bare Cu(111) slab, reaction Ru(EtCp)2 → C14H17Ru* + H* (by C-H scission; Ru(EtCp)2 = bis(ethylcyclopentadienyl)ruthenium) at a full inhibitor layer of ethanol (bound by EtOH → C2H5O* + ½ H2; 4.7 per nm²), 1.48 nm² cell; r2SCAN+rVV10 (remark: not checked against measurements; the inhibitors move aside, over an unknown barrier); reaction energy (from the separated reactants to the adsorbed products) 0.25 eV
amorphous SiO$_{2}$ with 4.1 OH/nm², reaction [C4H7O2]* + Ru(EtCp)2 → EtCp* + [C4H7O2]Ru(EtCp) (Ru(EtCp)2 = bis(ethylcyclopentadienyl)ruthenium) at a full inhibitor layer of butanoic acid (bound by nPrCOOH + OH* → C4H7O2* + H2O; 3.4 per nm²), less one molecule per cell,, 1.45 nm² cell; ωB97M-V//r2SCAN+rVV10 (remark: not checked against measurements; from a constrained structure, not a true saddle; one patch of a glass that a learned potential made; the slab has a lower form); transition-state energy (relative to the separated reactants) 3.12 eV; activation barrier (from the adsorbed state) 4.03 eV